According to r2SCAN, Sr2Pt2Ge (space group Fdd2) (remark: metallic, and in good metals electrons carry most of the heat) has a bulk over shear modulus of 2.36, a longitudinal sound speed of 3.49 km/s, a transverse sound speed of 1.82 km/s, a mean sound speed of 2.04 km/s, a Debye temperature of 211 K and a minimum lattice thermal conductivity of 0.48 W/(m K).